DFT results

TiVGe (P4/nmm), (101) slab, 9.5 Å thick film
functional: vdW-DF-cx
density of states within about 0.2 eV of the Fermi level: 0.977 states/eV per atom